Computed values

## Co substituting for Al at the Σ5 (210)[001] symmetric tilt grain boundary in CsCl-type NiAl, 1.36 solute atoms per nm²
r2SCAN results
remark: not checked against measurements
most-stable-site segregation energy, bulk NiAl same-site reference, negative when bound: -0.30 eV